{"formula": "La2Ti2SiO9", "sg": "C2/m", "case": "Al on Si's site, in the growth that favours it most", "xc": "r²SCAN with HSE06 band edges", "formation energy for EF in the middle of the band gap [eV]": 1.08}
{"formula": "trigonal BaBiSbO6", "sg": "P-31c, No. 163", "case": "W substitutional on Bi (W_Bi), atomic chemical potentials pinned by the products of host decomposition", "xc": "r²SCAN with HSE06 band edges", "formation energy for EF in the middle of the band gap [eV]": 0.77}
{"formula": "monoclinic La4IrPSe2", "sg": "P2/m, No. 10", "xc": "r²SCAN+rVV10", "iridium electric field gradient (Vzz) [×10²¹ V/m²]": 35.8, "EFG asymmetry parameter η at the Ir site": 0.22, "absolute value of the nuclear quadrupole coupling constant of iridium [MHz]": 706, "highest-frequency Ir NQR line [MHz]": 356}
{"formula": "hexagonal W3MoTe8", "sg": "P-6m2, No. 187", "case": "electrons", "xc": "r²SCAN + SOC", "remark": "The undoped crystal's own electrons and holes change the coefficient by 10 μV/K or more up to 10¹⁸ per cm³ at 600 K and up to 10¹⁹ at 900 K, and the second set's often at heavier doping and lower temperature too. Those values hang on the gap, and on giving electrons and holes the same relaxation time. r2SCAN usually makes a gap too narrow", "maximum PF/τ at room temperature [×10¹⁰ W/(m K² s)]": 14, "maximum PF/τ at 600 K [×10¹⁰ W/(m K² s)]": 39, "maximum PF/τ at 900 K [×10¹⁰ W/(m K² s)]": 57}
{"formula": "tetragonal EuOsIrSi2", "sg": "I-4m2, No. 119", "case": "193Ir Mössbauer spectrum", "xc": "DFT (r2SCAN)", "iridium quadrupole splitting Δ [mm/s]": 2.35, "iridium electric field gradient (Vzz) [×10²¹ V/m²]": 15.2, "EFG asymmetry parameter η at the Ir site": 0.00}
{"formula": "rhombohedral MgCd4S5", "sg": "R3m, No. 160", "case": "native Cd interstitial (Cd_i)", "xc": "r²SCAN+rVV10 with HSE06 band edges", "remark": "further charges may be stable", "ε(+/2+) − Ev [eV]": 2.24, "Ec − ε(+/2+) [eV]": 0.15, "ε(0/+) − Ev [eV]": 2.35, "Ec − ε(0/+) [eV]": 0.04}
{"formula": "AgSn2As3", "sg": "Cc", "xc": "r²SCAN+rVV10", "rms displacement u_rms of As along [100] at T = 298 K [angstrom]": 0.115, "rms vibrational amplitude of As in the b direction at 298 K [angstrom]": 0.114, "rms displacement of As along c at 298 K [angstrom]": 0.119}
{"formula": "triclinic Mn3CrSn2(PO4)6", "sg": "P1, No. 1", "xc": "r²SCAN+U shifted to the HSE06 gap", "direct-transition absorption coefficient α(589 nm) [per μm]": 3.2}
{"formula": "monoclinic KNiGa2(PO4)3·2H2O", "sg": "C2/c, No. 15", "case": "at a temperature of 300 K", "xc": "r²SCAN+U", "median free path of the heat carriers [nm]": 7.0, "median group velocity vg of the heat carriers [km/s]": 2.4, "median relaxation time of heat-carrying phonons [ps]": 2.9}
{"formula": "La2Ta3O8S2", "sg": "Pnnm", "case": "N on O's site, site 4g at 0.13 0.55 0, in the growth that favours it most", "xc": "r²SCAN with HSE06 band edges", "remark": "further charges may be stable", "defect formation energy of the -1 charge state for EF at the valence band edge [eV]": 0.99}
{"formula": "hexagonal Mg2CoGa", "sg": "P63/mmc, No. 194", "xc": "r²SCAN + SOC", "orbital magnetic moment of cobalt with spins along [0.12 0.25 1] [μB]": 0.095, "orbital magnetic moment of cobalt with spins along [0.50 1 −0.04] [μB]": 0.073}
{"formula": "LaOF(100)/Bi2S3(100) junction", "xc": "r²SCAN+rVV10 with HSE06 band edges", "CBO (LaOF relative to Bi2S3) [eV]": 3.81}